Calculated properties

an M-phase (P21/c) Hf0.5Zr0.5O2 (-111) film with 6 layers of metal ions and vacuum on both sides (layer-ordered Hf/Zr, (2×1) surface cell, no adsorbates, 2 La on Hf sites with 1 O vacancy per 88 Å² cell, dopants in the middle layers) was studied in LDA on r2SCAN+rVV10 geometries (remark: not checked against measurements), where its La doping energy ΔE with uptake of La2O3 (hexagonal) and release of HfO2 (monoclinic) equals 0.920 eV per La and its absolute change in vacuum-level offset upon doping equals 0.31 eV.